First-principles data

At the DFT-PBEsol level, anhydrous copper nitroprusside (FeCuC$_{5}$N$_{6}$O) shows a maximum atom-resolved spin moment of 0.651 Bohr magnetons.
According to PBEsol+D3, K$_{2}$RbBiF$_{6}$ (No. 146) (+3% (11$\bar{2}$0) biaxial strain) has a calculated direct gap E$_{g}$,dir of 4.833 eV.
At the DFT-PBEsol level, Mg$_{5}$ZnTe$_{3}$Se$_{3}$ (No. 146) shows an average volume per atom of 29 Å³/atom.
According to HSE12s, BaMgAg2V2O8 (P-3) has an average volume per atom of 14 Å³/atom.
At the optB88-vdW level, SrMgCu2Zn2 (P-3m1) shows a formation energy from the elements of -0.2 eV/atom.
According to DFT-r2SCAN, CrWF$_{6}$ (No. 148) has a total magnetic moment per atom of 0.0 Bohr magnetons per atom.
According to DFT-r2SCAN, VIr$_{2}$Zn (No. 123) has a ρ$_{0λ}$ within the basal plane of 6.574 10⁻¹⁶ Ω m² and a (ρλ)_c of 6.965 10⁻¹⁶ Ω m².
According to DFT-PBEsol, ZrMo2N3 (P4/mmm) has a formation energy from the elements of -0.8 eV/atom.
At the DFT-HSE06 level, Cs2KLaI6 (Fm-3m) shows a highest phonon frequency at q = 0 for the cell used in the calculation of 140.7 cm⁻¹.
At the MS-PBEl level, ordered In$_{0.8}$Al$_{0.2}$P$_{0.2}$As$_{0.8}$ (No. 44) (external pressure of 4.5 GPa) shows a calculated direct gap E$_{g}$,dir of 0.799 eV.
According to SCAN0, Na2ZnSiS2Se2 (Fmm2) (+2.4% biaxial strain in the (010) plane, other dimensions held) has a calculated bandgap of 2.9 eV.
At the r2SCAN+D3(BJ) level, Sr$_{2}$TeBr$_{2}$ (No. 166) (+2.25% strain applied along the [0001] axis) shows an E$_{strained}$ − E$_{unstrained}$ of 0.848 meV/atom and a uniaxial stress (tension positive) of 0.317 GPa.
At the DFT-r2SCAN level, SnHg$_{3}$STe$_{3}$ (No. 25) shows a density of states within about 0.2 eV of the Fermi energy of 0.263 states/eV per atom.
According to DFT-PBEsol, BaRh$_{2}$Mg$_{3}$ (No. 191) has an elastic tensor component C$_{33}$ of 103.2 GPa, an elastic tensor component C$_{44}$ of 41.55 GPa, a Voigt-Reuss-Hill Poisson ratio ν$_{VRH}$ of 0.318, a longitudinal wave speed c$_{L}$ in a polycrystal of 4.242 km/s, a v$_{t}$ (polycrystal) of 2.190 km/s and an elastic Debye temperature θ$_{D}$ of 262.4 K.
According to DFT-r2SCAN, LaZr2Zn (P4/mmm) has an ab-plane electron-phonon resistivity at 300 K of 42.55 μΩ·cm, a 300 K lattice-scattering resistivity along c of 79.97 μΩ·cm, an electron-phonon coupling strength λ of 0.534 and a mean free path of electrons at 300 K of 3.719 nm.
According to PET-OMat-S+D3(BJ) (machine-learned potential), ScAs3Se6 (R3m) has a formation energy from the elements of -0.5 eV/atom.